Computed values

## the reaction Si2H6* → SiH3SiH2* + H* on Si-terminated CoSi2(111) precovered with 3.6 CO per nm², 1.12 nm² cell
harmonic transition-state theory on r²SCAN+rVV10//rev-vdW-DF2 results
remark: the same calculation in rev-vdW-DF2 missed its lab check on clean surfaces' barriers
log₁₀ of the forward rate constant kf (s⁻¹) at 200 °C: 7.1
log₁₀ of the forward rate constant kf (s⁻¹) at 300 °C: 7.9
log₁₀ of the forward rate constant kf (s⁻¹) at 400 °C: 8.4
common logarithm of the rate constant of the back reaction in s⁻¹ per site, at 300 °C and unit coverages: 2.6
log10 of the reactive sticking coefficient at 300 °C, neglecting site blocking by the layer: -4.3

## HfZrO4 in Pc, C_O center, polar orthorhombic phase, Hf and Zr in alternate (001) planes, charge -2, on the O site with 2 Hf at 2.12 to 2.24 Å and 2 Zr at 2.15 to 2.26 Å, atom: Hf with 6 O at 2.07 to 2.27 Å and 1 C at 2.09 Å, 2.1 Å from the defect
HSE06 ΔSCF on r²SCAN geometries results
remark: such values missed their lab check, which had only other elements; the frozen core may make Hf's shifts 10 to 20% too large
ΔEB(Hf 4f) relative to the perfect crystal: -1.31 eV

## amorphous SiO2 with 4.1 OH groups per square nanometer, reaction O-H* + O-HfBr3* → (O)2HfBr2* + HBr (later ligand exchange; following O-H* + HfBr4 → O-HfBr3* + HBr; the grafted Hf is bonded to one O and one OH of the surface), A = 1.45 nm² per surface cell
r²SCAN+rVV10 results
remark: this method missed its lab check on barriers; one patch of a glass that a learned potential made
barrier height: 0.67 eV
ΔE‡_rev (adsorbed products): 0.21 eV
overall energy barrier including desorption (largest rise from any state to a later one): 0.90 eV

## reaction CH* → C* + H* on Si-terminated C49-TiSi2(021) (axes a < c < b)
optB88-vdW//rev-vdW-DF2 results
remark: not checked against measurements
surface reaction energy ΔE, each adsorbate in its own cell: 0.15 eV

## substitutional Cl on the S sublattice next to an adjacent V_S in the same S sublayer of unsupported monolayer 2H-WS2
dielectric-dependent range-separated hybrid r²SCAN results
remark: such values missed their lab check
(+/0) donor level above the valence band: 1.25 eV
(+/0) donor level below the conduction band: 1.67 eV
vacuum-referenced (+1/0) charge transition level: -5.18 eV
(0/-) acceptor level above the valence band: 2.34 eV
(0/-) acceptor level below the conduction band: 0.59 eV
vacuum-referenced (0/-1) charge transition level: -4.09 eV

## clean molybdenum (110) surface, reaction TiCl4 → TiCl3* + Cl* (dissociative adsorption), A = 1.12 nm² per surface cell
RPBE//r²SCAN+rVV10 results
remark: not checked against measurements; the path is probably at a poor site
reaction energy from separated reactants to product: -1.55 eV

## W(110) (clean surface), reaction HfCl4 → HfCl4* (between the inhibitors) at a full inhibitor layer of diethyl disulfide (bound by Et2S2 → 2 C2H5S*; 2.7 per nm²), less one molecule per cell,, A = 1.48 nm² per cell
r²SCAN+rVV10 results
remark: not checked against measurements; the inhibitors move aside, over an unknown barrier; the top may be a constrained point on the way into the layer
ETS − E(separated reactants): -0.66 eV

## the second intermediate in the aqueous cleavage of the Hf-O bond of Hf(OH)3-OHf(OH)3 (a cluster model of HfO2) by HF2⁻, 3 further explicit waters, etchant at 1 mol/L, a path on which the metal first binds the new group; at this point: with the bond whole and a new group other than water on the metal
B3LYP-D4/C-PCM results
Hf–O distance to the leaving group: 2.166 angstrom
d(Hf–F) of the new bond: 2.004 angstrom
angle between the newly formed bond and the leaving-group bond: 164 degrees

## electron-impact polar dissociation of In(OH2) gas to In⁻ + H2O⁺
PBE0-D3(BJ)//ωB97X-D3(BJ) results
remark: not checked against measurements; an atom's spin-orbit lowering may be too small
0 K thermochemical threshold energy: 12.16 eV

## gaseous ScO(OH)⁺, doublet, cation of: hydroxooxoscandium
ωB97X-D3(BJ) results
zero-point energy: 0.402 eV

## aqueous-phase reaction of HF, aided by H3O⁺, with the silicon nitride model compound Si(NH2)2(OH)-NHSiH3 to break the Si–N bond, 3 further explicit waters, etchant at 1 mol/L, its parts already together, a second alternative to the lowest path found, associative path
DLPNO-CCSD(T)/CBS//B3LYP-D4 plus ωB97M-V/SMD solvation results
remark: this method missed its lab check; ωB97M-V's Si-N barriers are far below those from measured etch rates
activation free energy at 25 °C (largest rise from the reactants or any earlier minimum): 45.2 kJ/mol

## Zr–Rh pair (neutral atoms, isolated), lowest state found, impact parameter b = 0, vs. Ecm
scalar-relativistic PBE0 results
remark: not checked against measurements
apsis of the collision at 1000 eV: 0.675 angstrom
apsis of the collision at 3000 eV: 0.4779 angstrom

## gas-phase dissociative ionization e⁻ + SiH3(nPr) → SiH3⁺ + nPr + 2 e⁻
r²SCAN-D4//ωB97X-D3(BJ) results
remark: not checked against measurements
0 K thermochemical threshold energy: 11.60 eV

## gas-phase dissociative electron attachment e⁻ + AlCl(NEtMe) → AlCl + NEtMe⁻
B2GP-PLYP-D3(BJ)//ωB97X-D3(BJ) results
remark: not checked against measurements
0 K thermochemical threshold energy: 1.35 eV

## gaseous SeO, name: selenium monoxide
CCSD(T)//ωB97X-D3(BJ) results
adiabatic EA: 1.42 eV

## Ga2O3 (amorphous), Ga atom (neighbours O at 1.83, 1.86, 1.88 and 1.89 Å; nearest metal Ga at 2.85 Å; 1.79 Å from the defect) at an O vacancy (charge +1; the missing O was bonded to 3 Ga; nearest metals Ga at 1.8 Å, Ga at 1.8 Å, Ga at 1.9 Å, Ga at 3.4 Å and Ga at 3.5 Å)
DFT (r2SCAN) results
remark: a learned potential made the glass; this form is never the stable one in HSE06
atomic s spin population ρs in the PAW sphere: 0.002 electrons
atomic p spin population (PAW sphere): 0.004 electrons
on-site d spin population (PAW sphere): 0.006 electrons

## Mo5Si3 in I4/mcm, N substituting for Mo in an off-center position, molybdenum site at Wyckoff position 4b
RPBE + defect scattering theory results
remark: not checked against measurements
direction-averaged residual resistivity per atomic percent in the dilute limit: 49.8 μΩ cm per at.%

## Mo5Ge3 in I4/mcm, r2SCAN-relaxed structure
r²SCAN + Boltzmann transport with a constant mean free path results
remark: not checked against measurements
transverse ordinary magnetoresistance Δρ/ρ0 (three-axis mean, B × mean free path = 100 T·nm): 2.6 %
transverse ordinary magnetoresistance Δρ/ρ0 (three-axis mean, B × mean free path = 1000 T·nm): 61 %
three-axis-averaged longitudinal orbital magnetoresistance at Bλ = 100 T·nm: 1.5 %
three-axis-averaged longitudinal orbital magnetoresistance at Bλ = 1000 T·nm: 22 %

## sinoite (Si2N2O), Cu_Si center, charge +1, spin 2, about C1 symmetry, nucleus: N with 2 Si at 1.76 Å and 1 Cu at 1.85 Å, 1.85 Å from the atom with the most spin
r²SCAN on HSE06 geometries results
remark: in a test radical the isotropic part was over 25% off the all-electron value
¹⁴N Fermi contact hyperfine constant: 16.8 MHz
¹⁴N anisotropic hyperfine constant b (A∥ = a + 2b): 5.90 MHz

## elementary step HI* + * → H* + I* on Rh(111) with 6.0 I/nm² pre-adsorbed, in-plane cell area 1.01 nm²
r²SCAN+rVV10//rev-vdW-DF2 results
remark: the same calculation in rev-vdW-DF2 missed its lab check on clean surfaces' barriers; any barrier to entering the layer is left out; the saddle is mainly another motion than the bond's breaking; the slab's lower magnetic state isn't used
ETS − E(gas-phase reactant): -0.53 eV

## (301)[010] symmetric tilt grain boundary in θ-CuAl2
DFT (PBEsol) results
remark: not checked against measurements
separation work: 2.52 J/m2

## breaking of the silicon–oxygen bond of Si(OH)3-OSiH3, a cluster mimicking SiO2, by the F⁻ anion with the NH4⁺ cation in water, 3 additional explicit water molecules, 1 M preassociated etchant, associative pathway
ωB97M-V/SMD//B3LYP-D4 results
remark: this method missed its lab check
electronic energy of the reactant complex relative to the isolated reactants: -61.3 kJ/mol
electronic energy of TS1 (Si–F bond formation) relative to the isolated reactants: -36.9 kJ/mol
electronic energy of INT (adduct) relative to infinitely separated reactants: -60.8 kJ/mol
electronic energy change from the isolated reactants to transition state 2 (Si-O bond dissociation): -13.3 kJ/mol
Eel(product complex) − Eel(separated reactants): -37.2 kJ/mol

## adlayer of iPr-dad on Ni-terminated δ-Ni2Si(100) (axes b < a < c), 1.57 nm² cell, iPr-dad: 1,4-diisopropyl-1,4-diazabutadiene
rev-vdW-DF2 results
remark: not checked against measurements; the surface itself rearranges
mean adsorption energy (per adsorbate, negative for favorable adsorption) at a surface density of 1.9 nm⁻²: -2.10 eV

## wurtzite GaN in P63mc, P on N's site next to interstitial N, charge -1
DFT (r2SCAN) results
remark: such values missed their lab check
N 1s EB(defective) − EB(pristine) in the initial-state picture for an atom 3.6 Å from the defect centre: -0.55 eV
N 1s EB(defective) − EB(pristine) in the initial-state picture for an atom 3.7 Å from the defect centre: -0.40 eV
N 1s EB(defective) − EB(pristine) in the initial-state picture for an atom 4.7 Å from the defect centre: -0.50 eV